## hexagonal Zr3Cu4Pb2 (space group P-62m)
PBEsol results
calculated band-gap energy: 0.00 eV